Relaxed structures from a DFT study of the reaction O-H* + O-AlCl2* → (O)2AlCl* + HCl (later ligand exchange; following O-H* + AlCl3 → O-AlCl2* + HCl; the grafted Al is bonded to one O and two OH of the surface) on amorphous Ta2O5 with 4.7 OH per nm²

They can include metastable forms and reference structures, such as a clean host or a free molecule. Learned potentials proposed many of the starting structures, and made any amorphous part.

A slab (AlCl2H11O66Ta24), relaxed in r2SCAN+rVV10 with the first 49 atoms held:
104
Lattice="11.1278 0 0 -0.443 11.4116 0 0 0 27.5" pbc="T T F"
H 3.724 9.519 6
H 2.882 7.387 6.176
O 2.842 9.295 6.318
O 2.924 6.495 6.567
H 0.595 9.244 6.573
H 1.854 0.684 7.546
O 0.745 9.534 7.479
H 6.773 5.905 7.679
O 9.882 7.999 7.74
O 7.698 6.181 7.752
O 4.599 10.291 7.785
O 2.536 0.328 8.125
O 4.84 5.154 8.054
Ta 2.679 9.712 8.248
Ta 3.183 6.081 8.387
O 7.596 0.341 8.471
O 9.711 10.951 8.577
H 5.228 4.593 8.747
O 1.61 5.16 8.701
O 10.525 2.332 8.774
O 10.202 5.142 8.752
Ta 9.133 6.652 8.841
O 3.209 7.957 8.753
Ta 5.841 0.005 9.033
O 1.934 2.64 8.963
Ta 10.502 9.309 9.037
O 4.866 1.625 9.154
Ta 9.224 1.087 9.33
Ta 0.371 3.85 9.551
O 7.918 2.576 9.663
O 1.227 9.525 9.707
Ta 3.028 1.444 9.814
O 8.508 8.423 9.819
O 3.427 10.754 9.916
O -0.254 7.551 10.129
O 3.652 5.793 10.381
O 8.093 5.995 10.474
O 5.946 4.169 10.618
O 5.814 10.594 10.649
Ta 7.89 4.029 10.814
O 9.86 3.814 10.904
O 9.649 0.663 11.041
O 5.704 8.032 10.97
O 10.435 9.963 11.014
O 1.763 1.004 11.234
O 3.557 2.826 11.165
O 1.224 3.877 11.188
Ta 7.494 7.897 11.373
O 2.809 8.551 11.393
Ta 4.314 4.604 11.554
Ta 0.803 8.393 11.579
Ta 4.355 9.536 11.564
Ta -0.19 11.404 12.199
O 1.335 6.792 12.507
O 7.714 9.394 12.481
O 3.779 11.213 12.493
O -0.069 2.029 12.556
O 7.984 3.495 12.581
Ta 1.912 2.757 12.721
O 1.024 9.99 12.691
O 10.266 8.062 12.766
O 2.889 4.651 12.925
O 5.379 5.476 12.898
Ta 10.003 3.572 13.004
O 9.924 5.419 12.964
O 7.691 6.823 13.005
O 4.813 9.019 13.342
O 1.623 0.895 13.749
O 3.533 2.352 13.699
O 9.771 11.068 13.711
O 0.742 3.939 13.818
O 7.252 0 14.147
Ta 3.472 0.42 14.051
Ta 9.652 6.954 14.108
Ta 1.767 5.831 14.151
Ta 8.263 10.14 14.174
Ta 6.49 5.934 14.331
O 2.822 7.346 14.686
O 9.344 3.153 14.769
O 8.692 8.456 14.941
O 0.122 6.498 14.996
O 2.907 10.152 14.999
Ta 4.098 8.661 15.093
O 8.316 5.663 15.162
O 5.589 7.225 15.197
O 6.273 4.265 15.292
O 4.876 0.892 15.355
H 3.183 4.132 15.631
O 2.602 4.896 15.601
Ta 6.557 0.313 15.901
Ta 7.98 3.734 15.936
O 5.423 9.846 16.052
O 8.015 10.689 16.138
O 7.361 1.996 16.392
H 8.069 9.985 16.814
O 3.958 8.358 17.15
O 8.537 4.301 17.629
H 3.377 7.781 17.651
Al 5.285 9.435 17.909
O 5.841 11.244 17.892
H 8.541 5.185 18.01
Cl 7.148 8.315 18.119
H 6.445 0.349 18.686
Cl 4.339 9.568 19.844

A slab (AlClH10O66Ta24), relaxed in r2SCAN+rVV10 with the first 49 atoms held:
102
Lattice="11.1278 0 0 -0.443 11.4116 0 0 0 27.5" pbc="T T F"
H 3.724 9.519 6
H 2.882 7.387 6.176
O 2.842 9.295 6.318
O 2.924 6.495 6.567
H 0.595 9.244 6.573
H 1.854 0.684 7.546
O 0.745 9.534 7.479
H 6.773 5.905 7.679
O 9.882 7.999 7.74
O 7.698 6.181 7.752
O 4.599 10.291 7.785
O 2.536 0.328 8.125
O 4.84 5.154 8.054
Ta 2.679 9.712 8.248
Ta 3.183 6.081 8.387
O 7.596 0.341 8.471
O 9.711 10.951 8.577
H 5.228 4.593 8.747
O 1.61 5.16 8.701
O 10.525 2.332 8.774
O 10.202 5.142 8.752
Ta 9.133 6.652 8.841
O 3.209 7.957 8.753
Ta 5.841 0.005 9.033
O 1.934 2.64 8.963
Ta 10.502 9.309 9.037
O 4.866 1.625 9.154
Ta 9.224 1.087 9.33
Ta 0.371 3.85 9.551
O 7.918 2.576 9.663
O 1.227 9.525 9.707
Ta 3.028 1.444 9.814
O 8.508 8.423 9.819
O 3.427 10.754 9.916
O -0.254 7.551 10.129
O 3.652 5.793 10.381
O 8.093 5.995 10.474
O 5.946 4.169 10.618
O 5.814 10.594 10.649
Ta 7.89 4.029 10.814
O 9.86 3.814 10.904
O 9.649 0.663 11.041
O 5.704 8.032 10.97
O 10.435 9.963 11.014
O 1.763 1.004 11.234
O 3.557 2.826 11.165
O 1.224 3.877 11.188
Ta 7.494 7.897 11.373
O 2.809 8.551 11.393
Ta 4.354 9.525 11.53
Ta 4.316 4.608 11.557
Ta 0.791 8.395 11.582
Ta -0.204 11.393 12.218
O 1.312 6.812 12.527
O 7.675 9.392 12.493
O 3.814 11.145 12.538
O -0.038 2.018 12.568
O 7.998 3.504 12.582
Ta 1.944 2.731 12.719
O 10.215 8.057 12.724
O 1.007 9.977 12.713
O 5.375 5.5 12.877
Ta 10.023 3.577 12.989
O 2.907 4.627 12.965
O 9.944 5.411 13.008
O 7.684 6.819 13.011
O 4.823 8.888 13.28
O 3.601 2.289 13.64
O 9.716 11.057 13.679
O 1.66 0.876 13.786
O 0.77 3.913 13.833
Ta 3.514 0.399 14.088
Ta 9.623 7.003 14.113
O 7.257 0.069 14.223
Ta 1.75 5.816 14.163
Ta 8.181 10.18 14.192
Ta 6.499 5.88 14.329
O 2.945 7.185 14.708
O 9.376 3.13 14.763
O 0.112 6.595 14.964
O 8.677 8.491 14.973
Ta 4.177 8.602 15.011
O 2.978 10.055 14.987
O 6.328 4.188 15.22
O 8.326 5.666 15.176
O 5.576 7.07 15.305
O 4.855 0.821 15.454
O 5.738 9.633 15.729
O 2.287 4.935 15.802
Ta 8.034 3.73 15.926
Ta 6.573 0.35 16.061
H 2.002 4.065 16.088
O 8.12 10.842 16.167
O 7.371 2.037 16.461
H 8.417 10.278 16.889
O 4.079 8.515 17.218
Al 5.655 9.319 17.49
O 8.623 4.328 17.609
H 3.721 7.749 17.673
O 5.784 11.038 17.773
H 8.673 5.238 17.915
Cl 7.071 8.11 18.483

A slab (AlClH10O66Ta24), relaxed in r2SCAN+rVV10 with the first 49 atoms held:
102
Lattice="11.1278 0 0 -0.443 11.4116 0 0 0 27.5" pbc="T T F"
H 3.724 9.519 6
H 2.882 7.387 6.176
O 2.842 9.295 6.318
O 2.924 6.495 6.567
H 0.595 9.244 6.573
H 1.854 0.684 7.546
O 0.745 9.534 7.479
H 6.773 5.905 7.679
O 9.882 7.999 7.74
O 7.698 6.181 7.752
O 4.599 10.291 7.785
O 2.536 0.328 8.125
O 4.84 5.154 8.054
Ta 2.679 9.712 8.248
Ta 3.183 6.081 8.387
O 7.596 0.341 8.471
O 9.711 10.951 8.577
H 5.228 4.593 8.747
O 1.61 5.16 8.701
O 10.525 2.332 8.774
O 10.202 5.142 8.752
Ta 9.133 6.652 8.841
O 3.209 7.957 8.753
Ta 5.841 0.005 9.033
O 1.934 2.64 8.963
Ta 10.502 9.309 9.037
O 4.866 1.625 9.154
Ta 9.224 1.087 9.33
Ta 0.371 3.85 9.551
O 7.918 2.576 9.663
O 1.227 9.525 9.707
Ta 3.028 1.444 9.814
O 8.508 8.423 9.819
O 3.427 10.754 9.916
O -0.254 7.551 10.129
O 3.652 5.793 10.381
O 8.093 5.995 10.474
O 5.946 4.169 10.618
O 5.814 10.594 10.649
Ta 7.89 4.029 10.814
O 9.86 3.814 10.904
O 9.649 0.663 11.041
O 5.704 8.032 10.97
O 10.435 9.963 11.014
O 1.763 1.004 11.234
O 3.557 2.826 11.165
O 1.224 3.877 11.188
Ta 7.494 7.897 11.373
O 2.809 8.551 11.393
Ta 4.313 4.602 11.552
Ta 0.812 8.411 11.572
Ta 4.367 9.518 11.586
Ta -0.193 11.406 12.193
O 1.317 6.831 12.541
O 7.675 9.401 12.496
O 3.766 11.214 12.485
O -0.067 2.029 12.567
O 7.988 3.506 12.586
Ta 1.926 2.743 12.724
O 10.23 8.07 12.735
O 1.029 9.995 12.692
O 2.896 4.639 12.948
O 5.381 5.472 12.888
Ta 10 3.577 12.999
O 9.937 5.418 12.994
O 7.696 6.825 13.01
O 4.816 9.003 13.325
O 3.553 2.316 13.662
O 9.773 11 13.683
O 1.618 0.886 13.755
O 0.754 3.929 13.839
Ta 3.464 0.397 14.043
O 7.421 0.269 14.084
Ta 1.727 5.793 14.138
Ta 9.637 6.999 14.104
Ta 8.228 10.168 14.172
Ta 6.5 5.907 14.32
O 2.898 7.26 14.644
O 9.345 3.151 14.773
O 0.102 6.563 14.976
O 8.703 8.507 14.978
O 2.945 10.143 15.016
Ta 4.079 8.61 15.134
O 8.326 5.676 15.183
O 5.612 7.172 15.224
O 4.918 0.878 15.323
O 6.306 4.239 15.281
O 5.874 9.821 15.651
Ta 6.637 0.413 15.781
O 2.375 4.983 15.753
Ta 8.017 3.76 15.952
O 8.195 10.923 16.109
H 2.96 5.341 16.423
O 7.368 2.045 16.488
H 8.401 10.297 16.814
O 4.173 8.566 17.042
Al 5.693 9.32 17.361
O 8.586 4.352 17.646
O 5.782 11.083 17.766
H 8.754 5.263 17.903
Cl 7.243 8.33 18.402
H 6.485 0.11 18.578

A slab (AlClH10O66Ta24), relaxed in r2SCAN+rVV10 with the first 49 atoms held:
102
Lattice="11.1278 0 0 -0.443 11.4116 0 0 0 27.5" pbc="T T F"
H 3.724 9.519 6
H 2.882 7.387 6.176
O 2.842 9.295 6.318
O 2.924 6.495 6.567
H 0.595 9.244 6.573
H 1.854 0.684 7.546
O 0.745 9.534 7.479
H 6.773 5.905 7.679
O 9.882 7.999 7.74
O 7.698 6.181 7.752
O 4.599 10.291 7.785
O 2.536 0.328 8.125
O 4.84 5.154 8.054
Ta 2.679 9.712 8.248
Ta 3.183 6.081 8.387
O 7.596 0.341 8.471
O 9.711 10.951 8.577
H 5.228 4.593 8.747
O 1.61 5.16 8.701
O 10.525 2.332 8.774
O 10.202 5.142 8.752
Ta 9.133 6.652 8.841
O 3.209 7.957 8.753
Ta 5.841 0.005 9.033
O 1.934 2.64 8.963
Ta 10.502 9.309 9.037
O 4.866 1.625 9.154
Ta 9.224 1.087 9.33
Ta 0.371 3.85 9.551
O 7.918 2.576 9.663
O 1.227 9.525 9.707
Ta 3.028 1.444 9.814
O 8.508 8.423 9.819
O 3.427 10.754 9.916
O -0.254 7.551 10.129
O 3.652 5.793 10.381
O 8.093 5.995 10.474
O 5.946 4.169 10.618
O 5.814 10.594 10.649
Ta 7.89 4.029 10.814
O 9.86 3.814 10.904
O 9.649 0.663 11.041
O 5.704 8.032 10.97
O 10.435 9.963 11.014
O 1.763 1.004 11.234
O 3.557 2.826 11.165
O 1.224 3.877 11.188
Ta 7.494 7.897 11.373
O 2.809 8.551 11.393
Ta 4.311 4.602 11.551
Ta 0.818 8.398 11.57
Ta 4.364 9.527 11.589
Ta -0.18 11.401 12.188
O 1.326 6.786 12.495
O 7.69 9.402 12.493
O 3.779 11.25 12.474
O -0.072 2.026 12.574
O 7.986 3.501 12.583
Ta 1.91 2.762 12.725
O 1.039 9.989 12.684
O 10.264 8.069 12.763
O 2.886 4.66 12.915
O 5.385 5.468 12.896
Ta 10.001 3.581 12.999
O 9.911 5.427 12.989
O 7.697 6.839 13.021
O 4.795 9.03 13.333
O 1.639 0.892 13.738
O 3.525 2.378 13.728
O 9.798 10.994 13.689
O 0.739 3.949 13.814
Ta 3.491 0.436 14.038
O 7.459 0.28 14.077
Ta 1.763 5.843 14.144
Ta 9.651 6.988 14.114
Ta 8.251 10.167 14.17
Ta 6.489 5.93 14.327
O 2.81 7.37 14.672
O 9.345 3.178 14.779
O 0.121 6.514 14.995
O 8.717 8.504 14.979
O 2.966 10.213 15.041
O 8.319 5.7 15.195
O 5.573 7.196 15.205
Ta 4.071 8.652 15.16
O 4.963 0.925 15.3
O 6.302 4.262 15.296
H 3.213 4.135 15.553
O 2.626 4.897 15.567
O 5.885 9.847 15.652
Ta 6.671 0.433 15.771
Ta 8.02 3.786 15.961
O 8.219 10.926 16.105
O 7.39 2.064 16.491
H 8.42 10.302 16.814
O 4.181 8.624 17.058
Al 5.711 9.36 17.369
O 8.601 4.369 17.653
O 5.81 11.121 17.763
H 8.744 5.279 17.929
Cl 7.264 8.358 18.392
H 6.518 0.155 18.57

A slab (AlClH10O66Ta24), relaxed in r2SCAN+rVV10 with the first 49 atoms held:
102
Lattice="11.1278 0 0 -0.443 11.4116 0 0 0 27.5" pbc="T T F"
H 3.724 9.519 6
H 2.882 7.387 6.176
O 2.842 9.295 6.318
O 2.924 6.495 6.567
H 0.595 9.244 6.573
H 1.854 0.684 7.546
O 0.745 9.534 7.479
H 6.773 5.905 7.679
O 9.882 7.999 7.74
O 7.698 6.181 7.752
O 4.599 10.292 7.785
O 2.536 0.328 8.125
O 4.84 5.154 8.054
Ta 2.679 9.712 8.248
Ta 3.183 6.081 8.387
O 7.596 0.341 8.471
O 9.711 10.951 8.577
H 5.228 4.592 8.747
O 1.61 5.16 8.701
O 10.525 2.332 8.774
O 10.202 5.142 8.752
Ta 9.133 6.652 8.841
O 3.209 7.957 8.753
Ta 5.841 0.005 9.033
O 1.934 2.64 8.963
Ta 10.502 9.309 9.037
O 4.866 1.625 9.154
Ta 9.224 1.087 9.33
Ta 0.372 3.85 9.551
O 7.918 2.576 9.663
O 1.227 9.526 9.707
Ta 3.028 1.444 9.814
O 8.508 8.423 9.819
O 3.427 10.754 9.916
O -0.254 7.551 10.128
O 3.652 5.792 10.381
O 8.093 5.994 10.474
O 5.946 4.169 10.618
O 5.814 10.594 10.649
Ta 7.89 4.029 10.814
O 9.86 3.814 10.904
O 9.649 0.663 11.041
O 5.704 8.032 10.97
O 10.435 9.963 11.014
O 1.763 1.004 11.234
O 3.557 2.826 11.165
O 1.224 3.877 11.188
Ta 7.494 7.897 11.373
O 2.809 8.551 11.393
Ta 4.352 9.533 11.532
Ta 4.314 4.606 11.556
Ta 0.8 8.39 11.582
Ta -0.197 11.392 12.214
O 1.333 6.793 12.514
O 7.691 9.39 12.491
O 3.818 11.174 12.53
O -0.045 2.017 12.573
O 7.992 3.498 12.58
Ta 1.932 2.743 12.722
O 1.017 9.976 12.703
O 10.251 8.054 12.757
O 2.896 4.642 12.938
O 5.381 5.486 12.884
Ta 10.017 3.577 12.991
O 9.919 5.418 12.999
O 7.683 6.83 13.022
O 4.812 8.914 13.283
O 3.582 2.34 13.684
O 9.734 11.05 13.683
O 1.673 0.881 13.767
O 0.753 3.931 13.812
Ta 3.531 0.431 14.084
Ta 9.629 6.99 14.122
O 7.282 0.073 14.218
Ta 1.751 5.827 14.16
Ta 8.196 10.177 14.193
Ta 6.486 5.896 14.336
O 2.848 7.312 14.695
O 9.368 3.151 14.765
O 0.114 6.525 14.993
O 8.685 8.483 14.976
Ta 4.15 8.633 15.016
O 2.985 10.122 15.011
O 6.314 4.211 15.245
O 8.315 5.68 15.188
O 5.521 7.076 15.29
O 4.89 0.861 15.437
O 2.545 4.885 15.635
H 3.124 4.121 15.683
O 5.742 9.651 15.727
Ta 8.031 3.746 15.936
Ta 6.591 0.357 16.055
O 8.136 10.841 16.166
O 7.386 2.047 16.463
H 8.434 10.28 16.89
O 4.071 8.548 17.217
Al 5.655 9.339 17.485
O 8.615 4.337 17.622
H 3.703 7.794 17.683
O 5.794 11.056 17.771
H 8.698 5.246 17.926
Cl 7.055 8.109 18.476
